Simulation summary

* Mo₂Se₂STe, 2D sheet: RPBE (remark: doubtful: it includes the strain energy of another functional's geometry) mixing energy relative to isostructural Mo₂S₃Te and Mo₂Se₃Te sheets 1.437 meV atom⁻¹